Simulation summary

InSb4Se7 [P-3m1, No. 164] by optPBE-vdW => density of states within about 0.4 eV of the Fermi level 0.250 states/eV per atom